Computed values

hydrogen substituting for oxygen (H_O) in amorphous InGaZnO4 generated with a cooling rate of 3 K/ps was studied in HSE06 (relaxed in HSE06) (remark: a learned potential made the glass; not checked against measurements; in r2SCAN it would probably ionise first at some sites), where its σ of the lowest single-hop Em over sites (H transfer from metal to metal, charge +1) equals 0.71 eV and its standard deviation over sites of the lowest single-hop barrier, charge +1, from H on metal to a hydroxyl equals 0.28 eV.